DFT results

Task: estimate the rVV10 result for substitutional selenium on the tellurium site (site 5 of 5) in Hf3STe5 (space group P3m1) (1 in 20).
Answer: near-Fermi-level density of states (DOS, window half-width ≈ 0.4 eV) 0.256 states/eV per atom

Task: estimate the HISS+SOC result for a (101)-oriented surface of La2Hf2O5Se2 (space group I4/mmm) (8.0 Å film).
Answer: IP 4.74 eV

Task: estimate the optB88-vdW result for substitutional titanium on the scandium site (site 1 of 3) in Sc3ZrGe2C2 (space group P3m1) (1 in 12).
Answer: near-Fermi-level density of states (DOS, window half-width ≈ 0.4 eV) 0.284 states/eV per atom

Task: estimate the DFT-PBEsol result for Fe3Pt2Ni (space group C2/m).
Answer: aggregate compressional wave velocity VP 5.092 km/s, transverse sound velocity vt of the polycrystalline aggregate 2.624 km/s and Debye temperature (elastic) 374.8 K

Q: What does DFT (r2SCAN) give for a neutral missing strontium atom in SrYPb6 (space group Fm-3m) (32-atom cell)?
A: The near-Fermi-level density of states (DOS, window half-width ≈ 0.4 eV) is 0.460 states/eV per atom.

Task: estimate the WC result for a (11-20)-oriented surface of SrMgAgZn (space group R3m) (9.3 Å film).
Answer: calculated E_gap 0.00 eV

Task: estimate the DFT-PBEsol result for substitutional yttrium on the calcium site in calcium hexafluorotitanate (space group C2/m) (1 in 4).
Answer: substitution energy E_sub -0.35 eV

Task: estimate the DFT (r2SCAN) result for substitutional lead on the silver site (next to 5 Ag and 5 Sc) in Sc2AuAg3 (space group P4mm) (1 in 12).
Answer: cell parameter a 3.565 Å, c 8.922 Å, average distance from the dopant site to its 10 nearest neighbors 3.032 Å and volume change per atom 2.233 %